First-principles data

tetragonal LiAg3 (100) surface in I4/mmm, tetragonal, 3.9 Å thick layer / DFT-LDA / average nearest-neighbor distance ⟨dNN⟩ 2.704 Å / vertical distance between the film's topmost and bottommost nuclei 2.343 Å / minimum nearest-neighbour distance 2.682 Å
B20 NiSi (110) surface, 9.5 Å thick layer / r²SCAN / average nearest-neighbor distance ⟨dNN⟩ 2.294 Å / vertical distance between the film's topmost and bottommost nuclei 9.031 Å / minimum nearest-neighbour distance 2.245 Å
HfVGe, (001) film, ≈7-Å-thick layer with the outermost Ge substituted by Pb, indices in the ordered crystal's lattice basis / GGA-PBE / average nearest-neighbor distance ⟨dNN⟩ 2.826 Å / distance between the outermost atomic planes 7.249 Å / minimum distance d_min from a substitution site to any atom in the rest of the slab 3.046 Å
trigonal FePtNi (11-20) surface in P3m1, trigonal, 5.3 Å thick layer / GGA-PBEsol / average nearest-neighbor distance ⟨dNN⟩ 2.412 Å / vertical distance between the film's topmost and bottommost nuclei 3.987 Å / minimum nearest-neighbour distance 2.340 Å
FeB-type HfSi (001) surface in Pnma, orthorhombic, 12.9 Å thick layer / DFT-LDA / average nearest-neighbor distance ⟨dNN⟩ 2.529 Å / vertical distance between the film's topmost and bottommost nuclei 11.96 Å / minimum nearest-neighbour distance 2.393 Å
orthorhombic ordered Ta0.5Nb0.5Sb (010) surface in Imm2, orthorhombic, 11.1 Å thick layer / GGA-PBEsol / average nearest-neighbor distance ⟨dNN⟩ 2.750 Å / vertical distance between the film's topmost and bottommost nuclei 9.693 Å / minimum nearest-neighbour distance 2.617 Å
CuBiS2 in Pnma, (100) surface, 6.2 Å film / GGA-PBEsol / average nearest-neighbor distance ⟨dNN⟩ 2.359 Å / vertical distance between the film's topmost and bottommost nuclei 3.796 Å / minimum nearest-neighbour distance 2.271 Å
orthorhombic TiSi (010) surface in Cmmm, orthorhombic, 16.5 Å thick layer / GGA-PBEsol / average nearest-neighbor distance ⟨dNN⟩ 2.620 Å / vertical distance between the film's topmost and bottommost nuclei 14.51 Å / minimum nearest-neighbour distance 2.619 Å
Ti3O5 in Cmcm, (001) surface, 5.0 Å film / GGA-PBEsol / average nearest-neighbor distance ⟨dNN⟩ 1.850 Å / vertical distance between the film's topmost and bottommost nuclei 3.104 Å / minimum nearest-neighbour distance 1.783 Å
AuSn4, (001) film, approximately 10 Å thick, with Sb on the outermost Sn sites / GGA-PBE / average nearest-neighbor distance ⟨dNN⟩ 2.840 Å / distance between the outermost atomic planes 8.741 Å / minimum distance d_min from a substitution site to any atom in the rest of the slab 2.758 Å
L10 NiCu in P4/mmm, (110) surface, 7.1 Å film / GGA-PBE / average nearest-neighbor distance ⟨dNN⟩ 2.464 Å / vertical distance between the film's topmost and bottommost nuclei 5.326 Å / minimum nearest-neighbour distance 2.439 Å
orthorhombic Mg2ZnO3 (001) surface in Immm, orthorhombic, 4.5 Å thick layer / GGA-PBE / average nearest-neighbor distance ⟨dNN⟩ 2.098 Å / vertical distance between the film's topmost and bottommost nuclei 3.019 Å / minimum nearest-neighbour distance 2.056 Å
trigonal ordered Cd0.5Hg0.5Te (11-20) surface in P3m1, trigonal, 4.6 Å thick layer / r²SCAN / average nearest-neighbor distance ⟨dNN⟩ 2.753 Å / vertical distance between the film's topmost and bottommost nuclei 2.805 Å / minimum nearest-neighbour distance 2.746 Å
tetragonal Zr2Ag (001) surface in I4/mmm, tetragonal, 12.1 Å thick layer / GGA-PBE / average nearest-neighbor distance ⟨dNN⟩ 3.010 Å / vertical distance between the film's topmost and bottommost nuclei 9.840 Å / minimum nearest-neighbour distance 3.002 Å
PdNi4 in R-3m, (10-11) surface, 6.6 Å film / GGA-PBEsol / average nearest-neighbor distance ⟨dNN⟩ 2.394 Å / vertical distance between the film's topmost and bottommost nuclei 5.658 Å / minimum nearest-neighbour distance 2.354 Å
Ni2Cu3, (001) film, approx. thickness: 13 Å, orientation: {110} (parent cubic basis), substitution: Co for outermost Ni / GGA-PBE / average nearest-neighbor distance ⟨dNN⟩ 2.475 Å / distance between the outermost atomic planes 11.29 Å / minimum distance d_min from a substitution site to any atom in the rest of the slab 2.461 Å
orthorhombic HfIrSi2 (100) surface in Pmn21, orthorhombic, 6.1 Å thick layer / GGA-PBE / average nearest-neighbor distance ⟨dNN⟩ 2.512 Å / vertical distance between the film's topmost and bottommost nuclei 4.390 Å / minimum nearest-neighbour distance 2.354 Å
LiGaSe2, (11-20) film, ≈8-Å-thick layer with the outermost Se substituted by S, indices in the ordered crystal's lattice basis / GGA-PBE / average nearest-neighbor distance ⟨dNN⟩ 2.339 Å / distance between the outermost atomic planes 6.749 Å / minimum distance d_min from a substitution site to any atom in the rest of the slab 2.168 Å
2H-WTe2 in P63/mmc, sheet, 4 layers / r2SCAN+rVV10 / average nearest-neighbor distance ⟨dNN⟩ 2.722 Å / distance between the outermost atomic planes 24.96 Å / average layer spacing d_avg 7.121 Å
VWN2 in P-6m2, (11-20) surface, 8.5 Å film / GGA-PBE / average nearest-neighbor distance ⟨dNN⟩ 2.051 Å / vertical distance between the film's topmost and bottommost nuclei 6.874 Å / minimum nearest-neighbour distance 1.954 Å
rhombohedral CoFe (11-20) surface in R-3m, rhombohedral, 6.2 Å thick layer / GGA-PBEsol / average nearest-neighbor distance ⟨dNN⟩ 2.397 Å / vertical distance between the film's topmost and bottommost nuclei 4.963 Å / minimum nearest-neighbour distance 2.333 Å
InGaSe2 in P3m1, sheet, 2 layers / PBE+D3(BJ) / average nearest-neighbor distance ⟨dNN⟩ 2.573 Å / distance between the outermost atomic planes 13.31 Å / average layer spacing d_avg 8.075 Å
tetragonal CoCuAl2 (110) surface in P4/mmm, tetragonal, 6.0 Å thick layer / GGA-PBEsol / average nearest-neighbor distance ⟨dNN⟩ 2.447 Å / vertical distance between the film's topmost and bottommost nuclei 4.186 Å / minimum nearest-neighbour distance 2.372 Å
orthorhombic PdNiGeSi (100) surface in Pmn21, orthorhombic, 5.1 Å thick layer / GGA-PBE / average nearest-neighbor distance ⟨dNN⟩ 2.334 Å / vertical distance between the film's topmost and bottommost nuclei 3.494 Å / minimum nearest-neighbour distance 2.263 Å